{"compound": "tetragonal Ta4N5", "space_group": "I4/m", "system": "Ta-site Sc (ScTa), Δμ_i ≤ 0 and vacancy E_f ≥ 0 as the only bounds on the rich limits, no limits from other compounds", "method": "r²SCAN", "remark": "not checked against measurements", "defect formation energy of dissolved Sc, Ta-rich chemical potentials, bulk Sc reference [eV]": -2.10, "defect formation energy of dissolved Sc, N-rich chemical potentials, bulk Sc reference [eV]": -4.06}
{"compound": "TiB2", "space_group": "P6/mmm", "system": "C trapped at a vacancy of Ti, C next to 3 B, host B displaced off the lattice sites, including the vacancy's formation, C taken from diamond, removed Ti referred to the pure element", "method": "PBEsol on rescaled r2SCAN geometries", "remark": "not checked against measurements", "energy of solution ΔE_sol (ZPE not included) [eV]": 7.70}